DFT results

MnFe3Co2SnSi (space group P-4m2) | r2SCAN (remark: doubtful: it includes the strain energy of another functional's geometry) | enthalpy of mixing ΔH_mix from the P-4m2 end members Mn4Co2SnSi and Fe4Co2SnSi: -3.457 meV atom⁻¹
Mn5Fe3Co4Sn2Si2 (space group I-42m, #121) | r2SCAN (remark: doubtful: it includes the strain energy of another functional's geometry) | enthalpy of mixing ΔH_mix from the P-4m2 end members Mn4Co2SnSi and Fe4Co2SnSi: 6.122 meV atom⁻¹